HfB2 (space group P6/mmm), Cl migration by the interstitial mechanism, at the highest saddle for diffusion in three dimensions, Cl next to 2 B; DFT (r2SCAN); shortest Cl-B interatomic distance: 1.67 Å; shortest distance from Cl to any B site of the undistorted host lattice: 1.08 Å; jump length of Cl: 1.14 Å